Computed values

At the r2SCAN on HSE06 geometries level, a F interstitial in InGaZnO<sub>4</sub> (indium gallium zinc oxide) in P2/m (Ga and Zn ordered in rows, charge +2, spin 3/2, about Cs symmetry, nucleus: O with 2 Ga at 1.82 to 2.10 Å and 2 Zn at 2.14 to 2.17 Å, 2.32 Å from the atom with the most spin) (remark: in a test radical the isotropic part was over 25% off the all-electron value) shows an isotropic ¹⁷O hyperfine constant A<sub>iso</sub> of -16.2 MHz and an anisotropic ¹⁷O hyperfine coupling constant b (A∥ = a + 2b) of -17.4 MHz.

At the optB88-vdW//rev-vdW-DF2 level, CCHCHCC* → CHCHCC* + C* on Mo(111) (remark: not checked against measurements) shows an energy of reaction with all species adsorbed separately of 0.16 eV.

At the transition-state theory on rev-vdW-DF2//r2SCAN+rVV10 level, (cyclopentadienyl)trimethoxohafnium adsorbed on a full inhibitor layer of aniline (bound by aniline → C6H6N* + ½ H2; 1.9 per nm²) on bare ruthenium(0001) (1.57 nm² slab cell, gas phase at 10 Pa) (remark: not checked against measurements; with estimated vibrations) shows a common logarithm of the fraction of sites occupied by the intact molecule at equilibrium at 250 °C, disregarding reactions of -10.4.

At the rev-vdW-DF2//r2SCAN+rVV10 level, the reaction Si-H* + Ir(acac)3 → Si-Ir(acac)2* + Hacac (ligand exchange on a hydrogen-ended surface) on H-covered Si(100)-(2×1) at 1 ML (one H per dimer atom) (surface cell area 1.18 nm²) (remark: not checked against measurements; crowded by its periodic images) shows an activation energy from the adsorbed state of 1.84 eV, an E<sub>b</sub>,rev referenced to the adsorbed products of 1.39 eV and a ΔE‡_overall, largest rise from any state to a subsequent one, desorption step included of 1.84 eV.